Calculated properties

When the reaction Mo(PhEt)2 → Mo(PhEt)* + PhEt (Mo(PhEt)2 = bis(ethylbenzene)molybdenum) on a-SiO2 with an OH site density of 4.1 sites/nm² (1.45 nm² surface unit cell, gas-phase pressure of 10 Pa) is calculated with transition-state theory on r2SCAN+rVV10 (remark: this method missed its lab check on sticking probabilities; a lower path may exist; from a constrained structure, not a true saddle; one patch of a glass that a learned potential made; the slab has a lower form; with estimated vibrations), the log10 of the net rate per site in s⁻¹ at 150 °C, ignoring competing reactions is -17.3, the log10 of the net rate per site in s⁻¹ at 250 °C, ignoring competing reactions is -13.9, the log10 of the net rate per site in s⁻¹ at 350 °C, ignoring competing reactions is -11.9 and the log10 of the net rate per site in s⁻¹ at 450 °C, ignoring competing reactions is -10.5.

When the reaction O-[C4H12NSi]* + Hf(MeCp)2Me(OMe) → O-Hf(MeCp)2(OMe)* + [C4H12NSi]Me (Hf(MeCp)2Me(OMe) = methoxo(methyl)bis(methylcyclopentadienyl)hafnium) at a full inhibitor layer of bis(dimethylamino)dimethylsilane (bound by SiMe2(NMe2)2 + H* → SiC4H12N* + C2H7N; 1.7 per nm²) on a-HfO2 with an OH site density of 6.7 sites/nm² (1.19 nm² surface unit cell, gas-phase pressure of 10 Pa) is calculated with transition-state theory on optB88-vdW//r2SCAN+rVV10 (remark: not checked against measurements; from a constrained structure, not a true saddle; one patch of a glass that a learned potential made; other bonds change too; the final products' energy is unknown; with estimated vibrations), the log10 of the net rate per site in s⁻¹ at 150 °C, ignoring competing reactions is -39.8, the log10 of the net rate per site in s⁻¹ at 250 °C, ignoring competing reactions is -33.0 and the log10 of the net rate per site in s⁻¹ at 350 °C, ignoring competing reactions is -28.3.

We ran transition-state theory on rev-vdW-DF2//r2SCAN+rVV10 on the reaction [C2H3O2]* + Hf(NEtMe)4 → NEtMe* + [C2H3O2]Hf(NEtMe)3 (Hf(NEtMe)4 = tetrakis(ethylmethylamido)hafnium) at a full inhibitor layer of acetic acid (bound by AcOH + NH2* → C2H3O2* + NH3; 4.3 per nm²), less one molecule per cell, on a-Si3N4 slab terminated by NH2 (4.3 nm⁻²) and NH (4.3 nm⁻²) (1.16 nm² surface unit cell, gas-phase pressure of 10 Pa) (remark: not checked against measurements; crowded by its periodic images; from a constrained structure, not a true saddle; its edge-sharing tetrahedra may be unusually reactive; one patch of a glass that a learned potential made; the slab has a lower form; with estimated vibrations) and found that its log10 of the net rate per site in s⁻¹ at 150 °C, ignoring competing reactions is -19.9, its log10 of the net rate per site in s⁻¹ at 250 °C, ignoring competing reactions is -17.1 and its log10 of the net rate per site in s⁻¹ at 350 °C, ignoring competing reactions is -15.2.

When the reaction [C5H14NSi]* + Si2Cl6 → Cl* + [C5H14NSi]Si(SiCl3)Cl2* at a full inhibitor layer of (dimethylamino)trimethylsilane (bound by SiMe3(NMe2) → SiC5H14N* + ½ H2; 2.0 per nm²) on clean W(110) surface (1.48 nm² surface unit cell, gas-phase pressure of 10 Pa) is calculated with transition-state theory on r2SCAN+rVV10 (remark: not checked against measurements; an unconfirmed saddle; the product can fall back, so it assumes a further step that takes 1 s; with estimated vibrations), the log10 of the net rate per site in s⁻¹ at 250 °C, ignoring competing reactions is -13.2, the log10 of the net rate per site in s⁻¹ at 400 °C, ignoring competing reactions is -13.5 and the log10 of the net rate per site in s⁻¹ at 550 °C, ignoring competing reactions is -13.6.

We ran transition-state theory on r2SCAN+rVV10 on the reaction AlMe3 → AlMe2* + Me* (AlMe3 = trimethylaluminium) at a full inhibitor layer of butanethiol (bound by BuSH → C4H9S* + ½ H2; 5.7 per nm²) on clean Ru(0001) surface (1.57 nm² surface unit cell, gas-phase pressure of 10 Pa) (remark: not checked against measurements; from a constrained structure, not a true saddle; the inhibitors move aside, over an unknown barrier; the product can fall back, so it assumes a further step that takes 1 s; the top may be a constrained point on the way into the layer; with estimated vibrations) and found that its log10 of the net rate per site in s⁻¹ at 150 °C, ignoring competing reactions is -16.6, its log10 of the net rate per site in s⁻¹ at 250 °C, ignoring competing reactions is -14.6 and its log10 of the net rate per site in s⁻¹ at 350 °C, ignoring competing reactions is -14.5.

We ran transition-state theory on rev-vdW-DF2//r2SCAN+rVV10 on the reaction [C5H7O2]* + Ru(tmm)(CO)3 → [C5H7O2]Ru(tmm)(CO)2* + CO (Ru(tmm)(CO)3 = tricarbonyl(trimethylenemethane)ruthenium) at a full inhibitor layer of acetylacetone (enol) (bound by Hacac + OH* → C5H7O2* + H2O; 3.1 per nm²) on a-Ta2O5 with an OH site density of 4.7 sites/nm² (1.27 nm² surface unit cell, gas-phase pressure of 10 Pa) (remark: not checked against measurements; an unconfirmed saddle; one patch of a glass that a learned potential made; the slab has a lower form; with estimated vibrations) and found that its log10 of the net rate per site in s⁻¹ at 150 °C, ignoring competing reactions is -20.0, its log10 of the net rate per site in s⁻¹ at 250 °C, ignoring competing reactions is -16.3 and its log10 of the net rate per site in s⁻¹ at 350 °C, ignoring competing reactions is -13.8.

When the reaction C2H5S* + H2 → C2H6S + H* at a full inhibitor layer of diethyl sulfide (bound by Et2S → C2H5S* + C2H5*; 2.6 per nm²) on bare Mo(110) (1.54 nm² cell, gas at 10 Pa) is calculated with transition-state theory on r2SCAN+rVV10 (remark: this method missed its lab check on layers' densities and losses; the loss may only thin the layer; the reference surface relaxed to a lower form; the saddle may be that of another motion), the log10 of the net rate per site in s⁻¹ at 150 °C, ignoring competing reactions is -20.4, the log10 of the net rate per site in s⁻¹ at 250 °C, ignoring competing reactions is -13.1, the log10 of the net rate per site in s⁻¹ at 350 °C, ignoring competing reactions is -8.6 and the log10 of the net rate per site in s⁻¹ at 450 °C, ignoring competing reactions is -6.3.

We ran transition-state theory on rev-vdW-DF2//r2SCAN+rVV10 on the reaction Ru(chd)(CO)3 → Ru(chd)(CO)2* + CO (Ru(chd)(CO)3 = tricarbonyl(1,3-cyclohexadiene)ruthenium) on amorphous MoO3 with 4.1 OH per nm² (a model of molybdenum's native oxide) (1.46 nm² cell, gas at 10 Pa) (remark: this method missed its lab check on sticking probabilities; an electron probably moves on adsorption; from a constrained structure, not a true saddle; one patch of a glass that a learned potential made; with estimated vibrations) and found that its log10 of the net rate per site in s⁻¹ at 150 °C, ignoring competing reactions is -4.2, its log10 of the net rate per site in s⁻¹ at 250 °C, ignoring competing reactions is -3.7, its log10 of the net rate per site in s⁻¹ at 350 °C, ignoring competing reactions is -3.4 and its log10 of the net rate per site in s⁻¹ at 450 °C, ignoring competing reactions is -3.1.

When the reaction O-H* + Ru(tmm)(CO)3 → O-Ru(CO)3(tmm·H)* (Ru(tmm)(CO)3 = tricarbonyl(trimethylenemethane)ruthenium) on hydroxylated monoclinic ZrO2(-111) with 4.5 bridging OH nm⁻² (1.33 nm² surface unit cell, gas-phase pressure of 10 Pa) is calculated with transition-state theory on rev-vdW-DF2//r2SCAN+rVV10 (remark: this method missed its lab check on sticking probabilities; a lower path may exist; the product can fall back, so it assumes a further step that takes 1 s; with estimated vibrations), the log10 of the net rate per site in s⁻¹ at 150 °C, ignoring competing reactions is -9.4, the log10 of the net rate per site in s⁻¹ at 250 °C, ignoring competing reactions is -10.2, the log10 of the net rate per site in s⁻¹ at 350 °C, ignoring competing reactions is -10.7 and the log10 of the net rate per site in s⁻¹ at 450 °C, ignoring competing reactions is -11.1.

When the reaction [CH3O]* + Ru(EtCp)(dmpd) → dmpd* + [CH3O]Ru(EtCp) (Ru(EtCp)(dmpd) = (2,4-dimethylpentadienyl)(ethylcyclopentadienyl)ruthenium) at a full inhibitor layer of trimethoxy(propyl)silane (bound by Si(nPr)(OMe)3 → SiC5H13O2* + CH3O*; 1.7 per nm²), less one molecule per cell, on clean (100)-oriented TiN surface (1.78 nm² surface unit cell, gas-phase pressure of 10 Pa) is calculated with transition-state theory on r2SCAN+rVV10 (remark: not checked against measurements; from a constrained structure, not a true saddle; its electronic state is in doubt; with estimated vibrations), the log10 of the net rate per site in s⁻¹ at 150 °C, ignoring competing reactions is -21.3, the log10 of the net rate per site in s⁻¹ at 250 °C, ignoring competing reactions is -16.9 and the log10 of the net rate per site in s⁻¹ at 350 °C, ignoring competing reactions is -13.9.

When the reaction RuO4 → RuO3* + O* at a full inhibitor layer of diethyl sulfide (bound by Et2S → C4H9S* + ½ H2; 2.7 per nm²) on clean Cu(111) surface (1.48 nm² surface unit cell, gas-phase pressure of 10 Pa) is calculated with transition-state theory on rev-vdW-DF2//r2SCAN+rVV10 (remark: not checked against measurements; from a constrained structure, not a true saddle; the inhibitors move aside, over an unknown barrier; the product can fall back, so it assumes a further step that takes 1 s; with estimated vibrations), the log10 of the net rate per site in s⁻¹ at 150 °C, ignoring competing reactions is -6.8, the log10 of the net rate per site in s⁻¹ at 250 °C, ignoring competing reactions is -5.3 and the log10 of the net rate per site in s⁻¹ at 350 °C, ignoring competing reactions is -4.4.

We ran transition-state theory on rev-vdW-DF2//r2SCAN+rVV10 on the reaction Hf(NMe2)4 → HfC8H24N4(H2)* (in which the surface's O-H bond parts, with what it took from the surface in brackets; Hf(NMe2)4 = tetrakis(dimethylamido)hafnium) on amorphous WO3 with an OH density of 4.1 nm⁻², as a model of native W oxide (1.46 nm² surface unit cell, gas-phase pressure of 10 Pa) (remark: this method missed its lab check on sticking probabilities; no saddle was found; one patch of a glass that a learned potential made; the product can fall back, so it assumes a further step that takes 1 s) and found that its log10 of the net rate per site in s⁻¹ at 150 °C, ignoring competing reactions is 4.1, its log10 of the net rate per site in s⁻¹ at 250 °C, ignoring competing reactions is 4.1, its log10 of the net rate per site in s⁻¹ at 350 °C, ignoring competing reactions is 3.7 and its log10 of the net rate per site in s⁻¹ at 450 °C, ignoring competing reactions is 0.8.

When the reaction GeCl4 → GeCl3* + Cl* (opening one of the surface's Si-Si bonds) on Si(100) (2×1) reconstructed surface with every dimer atom capped by one Cl (1.18 nm² surface unit cell, gas-phase pressure of 10 Pa) is calculated with transition-state theory on r2SCAN+rVV10 (remark: this method missed its lab check on sticking probabilities; a higher saddle may lie on the way; its electronic state is in doubt; the product can fall back, so it assumes a further step that takes 1 s; the saddle covers only part of the step), the log10 of the net rate per site in s⁻¹ at 150 °C, ignoring competing reactions is -28.5, the log10 of the net rate per site in s⁻¹ at 250 °C, ignoring competing reactions is -25.5, the log10 of the net rate per site in s⁻¹ at 350 °C, ignoring competing reactions is -23.4 and the log10 of the net rate per site in s⁻¹ at 450 °C, ignoring competing reactions is -21.9.

We ran transition-state theory on rev-vdW-DF2//r2SCAN+rVV10 on the reaction O-H* + TiCl4 → O-TiCl3* + HCl on Cu2O(100) with 5.6 bridging OH per nm² (a model of copper's native oxide) (1.43 nm² cell, gas at 10 Pa) (remark: this method missed its lab check on sticking probabilities; includes a rearrangement of the surface; other bonds change too; with estimated vibrations) and found that its log10 of the net rate per site in s⁻¹ at 150 °C, ignoring competing reactions is 4.1, its log10 of the net rate per site in s⁻¹ at 250 °C, ignoring competing reactions is 3.6, its log10 of the net rate per site in s⁻¹ at 350 °C, ignoring competing reactions is 3.1 and its log10 of the net rate per site in s⁻¹ at 450 °C, ignoring competing reactions is 2.7.

When the reaction [C5H7O2]* + HfCl4 → Cl* + [C5H7O2]HfCl3* at a full inhibitor layer of acetylacetone (enol) (bound by Hacac → C5H7O2* + ½ H2; 2.7 per nm²), less one molecule per cell, on clean Co(0001) surface (1.47 nm² surface unit cell, gas-phase pressure of 10 Pa) is calculated with transition-state theory on r2SCAN+rVV10 (remark: not checked against measurements; a higher saddle may lie on the way; from a constrained structure, not a true saddle; the product can fall back, so it assumes a further step that takes 1 s; with estimated vibrations), the log10 of the net rate per site in s⁻¹ at 150 °C, ignoring competing reactions is -1.5, the log10 of the net rate per site in s⁻¹ at 250 °C, ignoring competing reactions is -1.0 and the log10 of the net rate per site in s⁻¹ at 350 °C, ignoring competing reactions is -0.6.

We ran transition-state theory on rev-vdW-DF2//r2SCAN+rVV10 on the reaction O-H* + HfCl4 → O-HfCl3* + HCl on amorphous Al2O3 with 7.2 OH per nm² (1.11 nm² cell, gas at 10 Pa) (remark: this method missed its lab check on sticking probabilities; includes a surface proton's move; one patch of a glass that a learned potential made; other bonds change too; the saddle may be that of another motion; the slab has a lower form) and found that its log10 of the net rate per site in s⁻¹ at 150 °C, ignoring competing reactions is 4.1, its log10 of the net rate per site in s⁻¹ at 250 °C, ignoring competing reactions is 4.1, its log10 of the net rate per site in s⁻¹ at 350 °C, ignoring competing reactions is 4.1 and its log10 of the net rate per site in s⁻¹ at 450 °C, ignoring competing reactions is 4.0.

We ran transition-state theory on r2SCAN+rVV10 on the reaction Hf(NMe2)4 → C8H23HfN4* + H* (by C-H scission; Hf(NMe2)4 = tetrakis(dimethylamido)hafnium) at a full inhibitor layer of pyridine (bound by pyridine → C5H4N* + H*; 3.8 per nm²), less one molecule per cell, on bare C54-TiSi2(001) (1.57 nm² cell, gas at 10 Pa) (remark: not checked against measurements; assumes that the H is carried off; from a constrained structure, not a true saddle; its electronic state is in doubt; the slab has a lower form; with estimated vibrations) and found that its log10 of the net rate per site in s⁻¹ at 150 °C, ignoring competing reactions is -17.7, its log10 of the net rate per site in s⁻¹ at 250 °C, ignoring competing reactions is -15.7 and its log10 of the net rate per site in s⁻¹ at 350 °C, ignoring competing reactions is -14.3.

We ran transition-state theory on r2SCAN+rVV10 on the reaction Hf(NEtMe)4 → Hf(NEtMe)3* + NEtMe* (Hf(NEtMe)4 = tetrakis(ethylmethylamido)hafnium) on bare Pt(111) (1.07 nm² cell, gas at 10 Pa) (remark: this method missed its lab check on sticking probabilities; crowded by its periodic images; its electronic state is in doubt; the product can fall back, so it assumes a further step that takes 1 s; the saddle may be that of another motion) and found that its log10 of the net rate per site in s⁻¹ at 150 °C, ignoring competing reactions is -0.7, its log10 of the net rate per site in s⁻¹ at 250 °C, ignoring competing reactions is -0.4, its log10 of the net rate per site in s⁻¹ at 350 °C, ignoring competing reactions is -0.2 and its log10 of the net rate per site in s⁻¹ at 450 °C, ignoring competing reactions is -0.1.